First-principles data

Y2NiGe4 (Amm2, orthorhombic), no spin by r²SCAN -> formation energy -0.73 eV per atom
AgHgS (P21/c, monoclinic) by r²SCAN -> electronic permittivity by r2SCAN 9.30
Ag2ZnSiO4 (Pc, monoclinic), neutral Zn vacancy (V_Zn), Zn-rich by r²SCAN -> formation energy 5.25 eV
BaHo2FeS5 (I4/mcm, tetragonal) by r²SCAN (remark: 4f moments left out; the magnetic order is undecided) -> magnetic moment 0.44 μB per atom
Sr2Rh2Sb(11-1) slab (C2/c, monoclinic) by r²SCAN+rVV10 -> work function 2.85 eV
NdNi2Sb2 (P4/nmm, tetragonal) by r²SCAN -> formation energy -0.68 eV per atom
DyPdCu4 (F-43m, cubic) by r²SCAN -> volume 14.3 Å³ per atom
Ti2In2N (P-3m1, trigonal) by r²SCAN+rVV10 -> theoretical band gap 0.00 eV